Computed values

- Heusler TiCu2Al, Ga_Al, on 1 of 8 sublattice sites: PBEsol+DMFT largest paramagnetic-state d-shell local moment at long times 0.154 μ_B, largest unscreened (instantaneous) d-shell local moment 1.662 μ_B